Rb4InGe3Br12 (space group Im-3m) was studied in r2SCAN+rVV10, where its enthalpy of formation equals -1.2 eV per atom. Within r2SCAN+rVV10, Li2ThBr6 (space group P-31m) is found to have an enthalpy of formation of -1.8 eV per atom. NdCo2Al8 (space group Pbam) was studied in r²SCAN, where its enthalpy of formation equals -0.4 eV per atom. SrAgGa (space group P-6m2) was studied in r²SCAN, where its enthalpy of formation equals -0.4 eV per atom. Within r²SCAN, CaHfNi10 (space group Pmmm) is found to have an enthalpy of formation of -0.2 eV per atom. La2RhPd (space group C2/m) was studied in r²SCAN, where its enthalpy of formation equals -0.8 eV per atom. Within r2SCAN+U+rVV10, MnInBr3 (space group Pnma) is found to have an enthalpy of formation of -1.1 eV per atom. Tl3CeI7 (space group Cm) was studied in r2SCAN+rVV10, where its enthalpy of formation equals -0.9 eV per atom. Pd2Pt2Au3 (space group C2/m) was studied in r²SCAN, where its enthalpy of formation equals 0.0 eV per atom. Within r²SCAN, Ba2Zn2Al3 (space group C2/m) is found to have an enthalpy of formation of -0.2 eV per atom. Within r²SCAN, MgIr5Zn6 (space group Immm) is found to have an enthalpy of formation of -0.3 eV per atom. Within r²SCAN, Ta5W4Al (space group P4/mmm) is found to have an enthalpy of formation of -0.1 eV per atom.